Compound  Space group  System  Method  Remark  Result
Ba3ScSn2O9  P-3m1  S_{O} (next to 2 Sn), 1 in every 18 substituted  DFT-r2SCAN  -  average DOS within approximately ±0.4 eV of the Fermi level 0.558 states/eV per atom
InAl2N3  Imm2  -  DD-r2SCANH  -  theoretical largest eigenvalue gap in the neighborhood of the Fermi level 3.534 eV; theoretical highest occupied to lowest unoccupied eigenvalue gap 3.534 eV
RuCd2C6N6  P-31m  Se_{N}, 1 in every 18 substituted  r2SCAN+D3(BJ)-ATM  doubtful: the cell isn't fully relaxed  total spin magnetic moment of the cell 1 Bohr magnetons; maximum site-projected spin moment 0.428 Bohr magnetons
ordered In0.5Al0.5Se0.375S0.625  Pm  -  rev-vdW-DF2  doubtful: the result may have an error that comes from the set-up or the analysis  conduction-band effective mass 0.30 m_0
ordered Rb0.5Na0.5HgBr3  R-3  (11-20)-oriented surface, film 7.1 angstroms in thickness  DFT-PBEsol  doubtful: the cells may differ in a second way, such as a distortion that only some of them made, so their differences needn't come from the stated change  VBM depth below vacuum 6.65 eV
Y5PdIn4  P4/mmm  -  PET-OMAD-S (machine-learned potential)  -  Voigt–Reuss–Hill shear modulus 25.76 GPa; VRH Young's modulus 68.02 GPa; elastic constant C11 86.05 GPa; elastic constant C12 42.13 GPa; elastic constant C13 57.91 GPa; elastic constant C33 80.77 GPa
PtNi3  I4/mmm  (100)-oriented surface, film 7.2 angstroms in thickness  DFT-r2SCAN  -  total magnetic moment per atom 0.73 μ_B/atom
Au2AgIn2  Pmmn  -  DFT-r2SCAN  -  a-axis lattice constant 4.626 Å; length of lattice vector b 4.690 Å; c-axis lattice parameter 9.750 Å
CrPdAs  P-62m  -  PET-OMat-S (machine-learned potential)  -  cell volume per atom 15.5 A^3/atom
Pd2NiSiGe3  Cm  -  DFT-PBEsol  -  cell volume per atom 15.8 A^3/atom
Zr6C5O  C2/m  (010)-oriented surface, film 9.9 angstroms in thickness  DFT-r2SCAN  -  average DOS within approximately ±0.2 eV of the Fermi level 0.386 states/eV per atom
HfPd3  Pm-3m  Zr_{Hf}, 1 in every 8 substituted  DFT-HSE06  -  substitution energy E_sub 0.21 eV